DFT results

compound & space group & functional & result & experimental value \\
\hline
cubic CsSnBr3 & Pm-3m & r2SCAN meta-GGA & crystallographic density D_x 4.13 g/cm³; energy relative to the most stable decomposition products -4 meV per atom; cohesive energy (E_coh) 2.94 eV per atom & - \\
BiSbCl4 & P1 & r2SCAN+rVV10 & crystallographic density D_x 4.69 g/cm³; cohesive energy (E_coh) 2.71 eV per atom & - \\
KCu2NbS4 & Ama2 & r2SCAN+rVV10 & crystallographic density D_x 3.53 g/cm³; energy relative to the most stable decomposition products -10 meV per atom; cohesive energy (E_coh) 4.51 eV per atom & - \\
PtTl & P6_3/mmc, no. 194 & r2SCAN meta-GGA & crystallographic density D_x 15.25 g/cm³; energy relative to the most stable decomposition products -43 meV per atom; cohesive energy (E_coh) 4.07 eV per atom; N(E_F) 0.30 per eV per atom & - \\
GaLiZn & P-3m1, no. 164 & r2SCAN meta-GGA & crystallographic density D_x 5.01 g/cm³; cohesive energy (E_coh) 2.17 eV per atom; N(E_F) 0.232 per eV per atom & - \\
F3Ni & R-3, no. 148 & r2SCAN+U & crystallographic density D_x 4.49 g/cm³; energy relative to the most stable decomposition products -97 meV per atom & - \\
TeO2 & Pnma & r2SCAN meta-GGA & crystallographic density D_x 5.92 g/cm³; energy relative to the most stable decomposition products 74 meV per atom; cohesive energy (E_coh) 3.63 eV per atom & TeO2 (P41212): cohesive energy = 3.57 eV per atom (heats of formation); TeO2 (tetragonal, P41212): density = 5.99 g/cm³ (298 K, X-ray density) \\
Cs2H4Sr & I4/mmm, no. 139 & r2SCAN+rVV10 & crystallographic density D_x 3.32 g/cm³; energy relative to the most stable decomposition products 23 meV per atom; cohesive energy (E_coh) 2.28 eV per atom & - \\
BH4K4Rb & I-4m2, no. 119 & DFT (PBEsol) & crystallographic density D_x 1.15 g/cm³; N(E_F) 0.34 per eV per atom & - \\
BaNb2Te4 & Pmm2 & r2SCAN+rVV10 & crystallographic density D_x 6.42 g/cm³; energy relative to the most stable decomposition products 145 meV per atom; cohesive energy (E_coh) 4.54 eV per atom & - \\
Pd2Se3Te4 & P31m, no. 157 & DFT-LDA & crystallographic density D_x 7.72 g/cm³; N(E_F) 0.52 per eV per atom & - \\
HfNi2Sb & P6_3/mmc, no. 194 & r2SCAN meta-GGA & crystallographic density D_x 11.15 g/cm³; energy relative to the most stable decomposition products 50 meV per atom; cohesive energy (E_coh) 5.09 eV per atom; N(E_F) 0.66 per eV per atom & - \\